## near-interface N vacancy in Al2O3/Al0.25Ga0.75N(0001), 4.0 Å into the Al0.25Ga0.75N from interface 1, the Ga face, (0001), of Al0.25Ga0.75N against Al2O3
TASK results
remark: one site in one model; shallow levels aren't counted
energetically favoured charge state with EF at the top of the Al0.25Ga0.75N valence band: 3 e
stable charge state for the Fermi level at the Al0.25Ga0.75N conduction band minimum: -1 e

## N at the O site near the SiO2-on-Al0.25Ga0.75N polar-face interfaces, 1.3 Å into the amorphous SiO2 from interface 1, the metal face, (0001), of Al0.25Ga0.75N against SiO2, at a site bonded to 1 Ga + 2 Si
HSE06 results
remark: one site in one model; shallow levels aren't counted
energetically favoured charge state with EF at the top of the Al0.25Ga0.75N valence band: 1 e
stable charge state for the Fermi level at the Al0.25Ga0.75N conduction band minimum: -1 e

## •N≡Ga3 dangling bond with an added Cl, near the interface of Si3N4 on polar-face Al0.25Ga0.75N, 1.0 Å into the Al0.25Ga0.75N from interface 2, the N face, (000-1), of Al0.25Ga0.75N against Si3N4
HISS results
remark: one site in one model; shallow levels aren't counted; a lower structure may be missing; the passivant also bonds to other atoms; the passivant doesn't stay bonded at the defect; the defect moves or rebonds away from this site
energetically favoured charge state with EF at the top of the Al0.25Ga0.75N valence band: 2 e
stable charge state for the Fermi level at the Al0.25Ga0.75N conduction band minimum: -2 e